Calculated properties

At the rev-vdW-DF2 level, solid Zr(C6H6NO)2(OiPr)2 (C6H6NO has SMILES Cc1cccc([O-])n1) (molecular crystal, space group P21/c, 8 formula units per primitive cell, hypothetical packing copied from the Ti analogue) shows a ⟨Zr–O⟩ of 2.046 Å, a ⟨Zr–N⟩ of 2.367 Å, a shortest intermolecular oxygen–hydrogen contact distance of 2.17 Å, a shortest intermolecular carbon–hydrogen contact distance of 2.69 Å, a shortest intermolecular carbon–carbon contact distance of 3.26 Å and a shortest intermolecular zirconium–carbon contact distance of 4.18 Å.